Computed values

Within harmonic transition-state theory on r²SCAN+rVV10//rev-vdW-DF2, the reaction Ru(EtCp)2* → Ru(EtCp)* + (EtCp)* on Ru(0001) (remark: the same calculation in rev-vdW-DF2 missed its lab check on barriers; the path may rise further; only an estimate, as no saddle converged) is found to have a decadic logarithm of the forward rate coefficient in s⁻¹ at 200 °C of -3.7, a decadic logarithm of the forward rate coefficient in s⁻¹ at 300 °C of -0.7, a decadic logarithm of the forward rate coefficient in s⁻¹ at 400 °C of 1.4, a log10(k_rev/s⁻¹) at 300 °C, per site at unit coverages of -23.0 and a log10 γ at 300 °C, γ = reaction probability per gas-surface collision of -2.2.

the reaction BBB* → B2* + B* on Si-terminated CoSi2(111) was studied in optB88-vdW//rev-vdW-DF2 (remark: the same calculation in rev-vdW-DF2 missed its lab check; a pose that displaces a surface atom is lower; the saddle has no imaginary mode on a rigid slab; the surface itself rearranges; a lower path, on which other bonds change too, may exist), where its activation energy (Ea) relative to the adsorbed reactant state equals 0.81 eV.